Simulation summary

wurtzite zinc selenide (P6_3mc) (ε_biax = -2% in the (0001) plane) was studied in HSE06@PBE, where its calculated minimum direct band gap equals 2.198 eV. As measured, unstrained ZnSe (wurtzite, P63mc) has a band gap of 2.8 eV (300 K, direct). Within PBEsol, cubic Hg2ScSbO6 (Fm-3m) is found to have a formation energy from the elements of -1.32 eV per atom. Within r2SCAN, In4Al2NSb5 (P3m1) (remark: doubtful: it includes the strain energy of another functional's geometry) is found to have a formation energy from the elements of -0.09 eV per atom. tetragonal Al2CuNi (P4/mmm) was studied in r2SCAN, where its lowest ω_opt(Γ) (< 0 if imaginary) equals 156.6 cm^-1.